Computed values

| crystal | space group | method | electron effective mass [electron masses] |
|---|---|---|---|
| Mg3GeO4 | Cmmm | DFT-LDA | 0.57 |